Calculations on a surface Ta atom (bonded to H and 10 Ta; level with the adsorbate-free surface's top heavy atom; one of 2 alike) beside the adsorbed product of the step BH3 → BH2* + H* on Ta(110) (clean surface) (at a coverage of 0.81/nm²) with RPBE ΔSCF on r2SCAN+rVV10 geometries (remark: its lab check passed, but had no case like this; the product may have lower forms) yield a core-level Ta 4f7/2 binding energy (from the Fermi level, calibrated to one measured line) of 21.87 eV and a core-level Ta 4f7/2 binding-energy shift (relative to the substrate's own line) of 0.31 eV.